[r2SCAN+rVV10, against HSE06's band edges] orthorhombic Ge₂SeS (Pmc2₁), Ge-on-S antisite (Ge_S): donor level below the CBM = 1.29 eV, acceptor charge transition level referenced to the VBM = 0.62 eV, trap depth of the deepest defect level, relative to the nearest band edge = 0.62 eV
[r2SCAN+rVV10, against HSE06's band edges] monoclinic germanium phosphide (C2/m), Ca interstitial defect (Caᵢ): donor level below the CBM = 0.57 eV, trap depth of the deepest defect level, relative to the nearest band edge = 0.54 eV
[r2SCAN, against HSE06's band edges] SrGa2O4 (P21/c), Mn on Ga's site: donor level below the CBM = 2.57 eV, acceptor charge transition level referenced to the VBM = 3.84 eV, trap depth of the deepest defect level, relative to the nearest band edge = 2.37 eV
[a hydrogen-like model (on r2SCAN's band mass)] trigonal BaSr₂O₃ (P3̄m1), Cu interstitial defect (Cuᵢ) (remark: a hydrogen-like estimate): donor level below the CBM = 0.01 eV